Calculated properties

Crystal, Symmetry, Case, Functional, Remark, Result
Rb1 Te2 Y1, P6_3/mmc, at a temperature of 300 K, r2SCAN+rVV10, -, lattice thermal conductivity (a) 3.1 W/(m K); lattice thermal conductivity (b) 3.1 W/(m K); lattice thermal conductivity (c) 2.0 W/(m K)
aluminum monoselenide, P6_3/mmc, at a temperature of 600 K, r2SCAN+rVV10, -, lattice thermal conductivity 11 W/(m K); isotopically pure lattice thermal conductivity 11 W/(m K); lattice thermal conductivity in 100 nm grains 6.8 W/(m K); lattice thermal diffusivity 6.7 mm²/s; isochoric heat capacity 1.61 MJ/(m³ K); heat capacity weighted anharmonic linewidth percent of frequency 1.5
Mg2 Mo1 O6 Ta1, R3, at a temperature of 300 K, r2SCAN+U, -, lattice thermal conductivity (a) 8.9 W/(m K); lattice thermal conductivity (b) 8.9 W/(m K); lattice thermal conductivity (c) 9.3 W/(m K)
Nb21 S8, I4/m, at a temperature of 600 K, r2SCAN, "metallic, and in good metals electrons carry most of the heat; the lattice part leaves out scattering by electrons, so may be too high", lattice thermal conductivity 4.0 W/(m K); isotopically pure lattice thermal conductivity 4.0 W/(m K); lattice thermal conductivity in 100 nm grains 3.1 W/(m K); lattice thermal diffusivity 1.6 mm²/s; isochoric heat capacity 2.45 MJ/(m³ K); heat capacity weighted anharmonic linewidth percent of frequency 1.7
zinc hexafluorostannate, R-3, at a temperature of 300 K, r2SCAN, -, lattice thermal conductivity 5.2 W/(m K); isotopically pure lattice thermal conductivity 5.2 W/(m K); lattice thermal conductivity in 100 nm grains 4.2 W/(m K); lattice thermal diffusivity 2.0 mm²/s; isochoric heat capacity 2.62 MJ/(m³ K); heat capacity weighted anharmonic linewidth percent of frequency 3.2
Cr3 Cu2 S8 Sn1, R-3m, at a temperature of 300 K, r2SCAN, "metallic, and in good metals electrons carry most of the heat; the lattice part leaves out scattering by electrons, so may be too high", lattice thermal conductivity 13 W/(m K); isotopically pure lattice thermal conductivity 13 W/(m K); lattice thermal conductivity in 100 nm grains 4.7 W/(m K); lattice thermal diffusivity 6.1 mm²/s; isochoric heat capacity 2.06 MJ/(m³ K); heat capacity weighted anharmonic linewidth percent of frequency 1.1
cobalt metastannate, R3c, at a temperature of 600 K, r2SCAN+U, -, lattice thermal conductivity 6.4 W/(m K); isotopically pure lattice thermal conductivity 6.5 W/(m K); lattice thermal conductivity in 100 nm grains 4.4 W/(m K); lattice thermal diffusivity 1.9 mm²/s; isochoric heat capacity 3.42 MJ/(m³ K); heat capacity weighted anharmonic linewidth percent of frequency 3.6
Ga1 La3 Mn1 Se7, P6_3, at a temperature of 300 K, r2SCAN+rVV10, -, lattice thermal conductivity (a) 1.0 W/(m K); lattice thermal conductivity (b) 1.0 W/(m K); lattice thermal conductivity (c) 1.6 W/(m K)